Calculated properties

At the HISS+SOC level, the (010) surface plane of Be2HgZnSe4 (Cm, #8) (7.7 Å film) shows a conduction band minimum below the vacuum level of 3.5 eV.
At the DFT-r2SCAN level, F_Cl in KLiPdCl6 (P312, #149) (1 in 36) (remark: doubtful: the cell isn't fully relaxed) shows a ΔE_sub of -1.5 eV.
At the DFT-PBEsol level, NpCuPO (P4/nmm, #129) shows an electronic density of states near the Fermi level (within about 0.4 eV) of 1.267 states/eV per atom, a spin polarization around the Fermi energy of 93.39 % and a maximum local spin moment of 2.688 μ_B.
At the DFT-r2SCAN level, P_N (site 2 of 2) in Nb8CN3 (P-3m1, #164) (1 in 12) shows a ΔE_sub of 2.5 eV.